First-principles data

crystal; space group; system; functional; remark; result
Mg2Cd2S3Se; R3m; -; r²SCAN; -; lowest zone-center optical phonon frequency (negative if imaginary) 32.18 cm-1
cubic LiAu; P213, cubic; at the lattice parameters of AuZn; r²SCAN; -; "average distance from each atom to its closest neighbor 2.628 Å; ⟨dNN⟩ (Li site, 7-fold coordination) 2.693 Å"
monoclinic Cd2Ca3As4; C2/m, monoclinic; -; r2SCAN+SOC; doubtful: it includes the strain energy of another functional's geometry; ΔHf -1.0 eV per atom
rhombohedral BiCaO3; R3, rhombohedral; P = 10 GPa; r2SCAN+D3(BJ)-ATM; -; "lowest zone-center optical phonon frequency (negative if imaginary) 115.8 cm-1; ⟨ε∞⟩ 4.747; direction-averaged n(0) 2.179"
tetragonal GaZrSc2C; P4/mmm, tetragonal; at the lattice parameters of Sc2TiGaC; r²SCAN; -; electronic density of states near the Fermi level (within about 0.2 eV) 0.352 states/eV per atom
tetragonal V4MoNb; I-4m2, tetragonal; -; WC; -; calculated band gap 0.0 eV
hexagonal W2GeC; P63/mmc, hexagonal; -; r²SCAN; -; electronic density of states near the Fermi level (within about 0.2 eV) 0.460 states/eV per atom
K2Mg2AsBi; P4mm; -; GGA-PBEsol; -; "lowest zone-center optical phonon frequency (negative if imaginary) 76.94 cm-1; average lattice thermal conductivity at 300 K 2.023 W/m-K; κ_lat ⊥ c at 300 K 2.602 W/m-K; phonon thermal conductivity along the c-axis at 300 K 0.866 W/m-K; average κL at 300 K (isotopically pure) 2.043 W/m-K"
tetragonal NiMoGe2; P4mm, tetragonal; at the lattice parameters of MoNiCu2; GGA-PBEsol; doubtful; ρ0λ along c 18.23 10⁻¹⁶ Ω m²
orthorhombic Pd4Sr4Sb3As; Imm2, orthorhombic; -; r²SCAN; -; mean atomic volume 27 Å^3/atom
Li2SnF6; P-31m; -; HSE; -; mean atomic volume 11 Å^3/atom
monoclinic ordered Pd5Zn0.5Hg0.5; C2/m, monoclinic; -; GGA-PBEsol; -; mean atomic volume 15 Å^3/atom
rhombohedral MgHg3Se2Te2; R3m, rhombohedral; -; r²SCAN; -; calculated band gap 0.0 eV
tetragonal Zn2CdMg2S5; I-4m2, tetragonal; -; GGA-PBEsol; -; Debye characteristic temperature from elastic data 306.0 K
orthorhombic zirconium germanate (ZrGeO4); Cmmm, orthorhombic; -; revTPSS; -; calculated band gap 1.6 eV
trigonal GaIn2TeSe2; P3m1, trigonal; uniaxial strain ε = +0.8% along [11-20]; HSE06+D3(BJ); -; calculated min. direct gap 0.760 eV
tetragonal InRu3Ti2; P4/mmm, tetragonal; -; PET-MAD-S 1.6 (machine-learned potential); -; mean atomic volume 15 Å^3/atom
monoclinic ordered MgTe0.5S0.5; Cm, monoclinic; -; GGA-PBEsol; -; "⟨ε∞⟩ 5.085; direction-averaged n(0) 2.255"
full-Heusler Fe2MnSi; -; uniaxial strain ε = +1.5% along [001]; PBEsol+DMFT; -; calculated band gap 0.0 eV
trigonal Sc3C2; P-3m1, trigonal; P = 5 GPa; WC; -; electronic density of states near the Fermi level (within about 0.2 eV) 0.601 states/eV per atom
MgMo2Si2; P4/mbm; -; optB88-vdW; -; mean atomic volume 15 Å^3/atom
rhombohedral MgBaTe2; R-3m, rhombohedral; -; GGA-PBEsol; -; bulk modulus B0 40 GPa
HfNi2Si2; I4/mmm; -; HSE12s; -; lowest zone-center optical phonon frequency (negative if imaginary) 145.8 cm-1
CaAuAg; Imm2; -; LAK; doubtful: it includes the strain energy of another functional's geometry; ΔHf -0.5 eV per atom
chalcopyrite cadmium silicon phosphide; -; -; AFQMC; -; cohesive energy per atom 3.500 eV per atom
trigonal Cu2Ni; P-3m1, trigonal; -; MEAM (force field); -; lowest zone-center optical phonon frequency (negative if imaginary) 101.3 cm-1
tetragonal LaSi2NbO8; I-4m2, tetragonal; -; GGA-PBEsol; without LO-TO splitting; highest optical phonon frequency at Γ 1026 cm-1
tetragonal ordered InP0.8As0.2; I-4, tetragonal; -; GFN1-xTB (tight binding); -; bulk modulus B0 65 GPa
tetragonal Cr2HfN; P4/nmm, tetragonal; -; MACE-MPA-0 (machine-learned potential); -; mean atomic volume 12 Å^3/atom
rhombohedral AlGa3P2Sb2; R3m, rhombohedral; -; vdW-DF2; -; mean atomic volume 27 Å^3/atom
tetragonal Sn2YMg; P4/mmm, tetragonal; -; MACE-MPA-0 (machine-learned potential); -; bulk modulus B0 55 GPa
monoclinic Cd2MgSeSTe; Cm, monoclinic; -; r2SCAN+SOC; doubtful: it includes the strain energy of another functional's geometry; ΔHf -0.9 eV per atom